Computed values

monoclinic Li₂Au₂SeS [#12], 2 + 2 superlattice by DFT (PBEsol) → formation energy -0.59 eV per atom
fluorite-type CuAl2 [Fm-3m] by HSE06 hybrid DFT → density of states within about 0.4 eV of the Fermi level 0.238 states/eV per atom